First-principles data

We ran DD-r2SCANH with spin-orbit coupling on InTlS₂-II and found that its excess of the least direct gap over the band gap by DD-r2SCANH is 0.75 eV.

When Be₃CdTe₄ (P4̄3m) is calculated with DD-r2SCANH with spin-orbit coupling, the excess of the least direct gap over the band gap by DD-r2SCANH is 0.00 eV.

When CsGaS2-mC16 (C2/c) is calculated with DD-r2SCANH with spin-orbit coupling, the excess of the least direct gap over the band gap by DD-r2SCANH is 0.00 eV.

We ran DD-r2SCANH with spin-orbit coupling on Ti₆Zr₃SbO₂₀ (P1) and found that its excess of the least direct gap over the band gap by DD-r2SCANH is 0.30 eV.

When PdK₂As₂ (Cmcm) is calculated with DD-r2SCANH with spin-orbit coupling, the excess of the least direct gap over the band gap by DD-r2SCANH is 0.26 eV.

When Th₃Ba₂Na₃F₁₈ (Cm) is calculated with DD-r2SCANH with spin-orbit coupling, the excess of the least direct gap over the band gap by DD-r2SCANH is 0.00 eV.

We ran DD-r2SCANH with spin-orbit coupling on Ta2Ru2SnTe (I-42d) and found that its excess of the least direct gap over the band gap by DD-r2SCANH is 0.10 eV.

When zircon-type VLuO₄ is calculated with DD-r2SCANH with spin-orbit coupling, the excess of the least direct gap over the band gap by DD-r2SCANH is 0.00 eV.

We ran DD-r2SCANH with spin-orbit coupling on AlInCd₄Mg₁₂Tl₂Se₁₈ (Pm) and found that its excess of the least direct gap over the band gap by DD-r2SCANH is 0.07 eV.

When Cu₂BaGeSe₂S₂ (Ama2) is calculated with DD-r2SCANH with spin-orbit coupling, the excess of the least direct gap over the band gap by DD-r2SCANH is 0.20 eV.

When Aurivillius-phase W₂Bi₂O₉ (Pbcn) is calculated with DD-r2SCANH with spin-orbit coupling, the excess of the least direct gap over the band gap by DD-r2SCANH is 0.08 eV.

When ZnGeO₃ ilmenite is calculated with DD-r2SCANH with spin-orbit coupling, the excess of the least direct gap over the band gap by DD-r2SCANH is 0.19 eV.

We ran DD-r2SCANH with spin-orbit coupling on Na2ZnSiO4 (Pc) and found that its excess of the least direct gap over the band gap by DD-r2SCANH is 0.17 eV.

When Cu₃KSe₂ (P3̄m1) is calculated with DD-r2SCANH with spin-orbit coupling, the excess of the least direct gap over the band gap by DD-r2SCANH is 0.32 eV.

When olivine-type GaYCaO₄ is calculated with DD-r2SCANH with spin-orbit coupling, the excess of the least direct gap over the band gap by DD-r2SCANH is 0.00 eV.

When Al₃Ga₅Be₄O₁₆ (P1̄) is calculated with DD-r2SCANH with spin-orbit coupling, the excess of the least direct gap over the band gap by DD-r2SCANH is 0.05 eV.